| formula | space group | system | theory | result | lab value |
|---|---|---|---|---|---|
| ottemannite Sn$_{2}$S$_{3}$ | - | temperature: 300, bands: hse06, carriers: electrons, doping: 19 | AMSET without the carriers' screening of phonons (r²SCAN's bands fitted to HSE06's, with spin-orbit coupling) | AMSET-predicted Seebeck coefficient α at room temperature for 10¹⁹ cm⁻³ electron doping -376 μV K⁻¹; AMSET-calculated power factor (PF) at room temperature, maximised over electron concentration 15.2 μW/(cm K²); n-type PF_max at room temperature (AMSET, best axis) 21.9 μW/(cm K²); AMSET peak σS² along the most favourable axis divided by σS² along the least favourable axis at equal n-type doping and 300 K 3.2; peak n-type ZT at room temperature with an assumed lattice thermal conductivity 0.36 | - |
| rock-salt TaC | Fm-3m | - | r²SCAN | mass per unit volume 14.43 g/cm^3; formation energy ΔE$_{cp}$ relative to the most competing phases -30 meV atom⁻¹; energy of cohesion 8.47 eV/atom; Fermi-level density of states 0.30 per eV per atom | density = 14.3 g/cm³ (298 K), cohesive energy = 8.49 eV per atom (NaCl type) |
| anorpiment (As$_{2}$S$_{3}$) | - | - | r²SCAN+rVV10 | mass per unit volume 3.32 g/cm^3; formation energy ΔE$_{cp}$ relative to the most competing phases 6 meV atom⁻¹; energy of cohesion 3.22 eV/atom | As2S3 (phase not stated): density = 3.48 g/cm³ (specific gravity relative to water), cohesive energy = 3.32 eV per atom (heats of formation) |
| orthorhombic perovskite HoGaO$_{3}$ | - | temperature: 300, mass of: Ho, mass: 40.1 | Boltzmann equation in r²SCAN, with Ho's mass set to 40.1 | κ$_{l}$,avg (300 K, BTE, r2SCAN, mass of one element modified) 7.96 W/(m·K); largest principal value of the r2SCAN BTE lattice thermal conductivity tensor at room temperature with the mass of one element artificially altered 8.25 W/(m·K); lattice thermal conductivity along the least conductive direction at room temperature (BTE, r2SCAN, one element's atomic mass modified) 7.52 W/(m·K); ratio of κ$_{ph}$ along the most conductive direction to that along the least conductive at room temperature with one element assigned a different mass (Boltzmann transport, r²SCAN meta-GGA) 1.10; orientationally averaged lattice thermal conductivity κ$_{l}$ at room temperature with monoisotopic elements and mass substitution on one species (Peierls–Boltzmann equation, r2SCAN) 7.99 W/(m·K); average frequency-normalised phonon broadening at room temperature from Boltzmann transport in r2SCAN with a modified mass for one element 1.99 % | - |
| ZnBeO$_{2}$ | No. 33 | - | r²SCAN | r2SCAN high-frequency relative permittivity 3.53 | - |
| ordered ZnSe$_{0.5}$S$_{0.5}$ | No. 115 | - | r²SCAN | aa component of the lattice thermal conductivity tensor at room temperature (BTE with r2SCAN force constants) 20.03 W/(m·K); lattice thermal conductivity along the b axis at room temperature (BTE, r2SCAN) 20.03 W/(m·K); r2SCAN BTE lattice thermal conductivity along c at room temperature 17.57 W/(m·K); r2SCAN BTE mean free path Λ$_{50}$ at 50% thermal conductivity accumulation at room temperature 291.5 nm; lattice contribution to the thermal conductivity at room temperature (directional average, single isotope per element, r2SCAN + BTE) 20.20 W/(m·K); four-phonon scattering fraction for heat-carrying modes at room temperature from the Boltzmann transport equation with r2SCAN 13.8 % | - |
| La$_{2}$GaN$_{3}$ | No. 15 | - | r²SCAN+rVV10 | aa component of the lattice thermal conductivity tensor at room temperature (BTE with r2SCAN force constants) 3.14 W/(m·K); lattice thermal conductivity along the b axis at room temperature (BTE, r2SCAN) 3.15 W/(m·K); r2SCAN BTE lattice thermal conductivity along c at room temperature 3.35 W/(m·K); r2SCAN BTE mean free path Λ$_{50}$ at 50% thermal conductivity accumulation at room temperature 38.9 nm; lattice contribution to the thermal conductivity at room temperature (directional average, single isotope per element, r2SCAN + BTE) 3.21 W/(m·K); four-phonon scattering fraction for heat-carrying modes at room temperature from the Boltzmann transport equation with r2SCAN 7.4 % | - |
| ZnBe3Te4 | P-43m | - | r²SCAN | mass per unit volume 5.19 g/cm^3; formation energy ΔE$_{cp}$ relative to the most competing phases 17 meV atom⁻¹; energy of cohesion 3.22 eV/atom | - |